Simulation summary

ZrN in P63/mmc, #194 by TPSS (remark: doubtful) → average band velocity magnitude at EF 4.666 10⁵ m/s
CaSn in Cmcm, -1% uniaxial strain along [001] by PBE (remark: doubtful) → average band velocity magnitude at EF 3.933 10⁵ m/s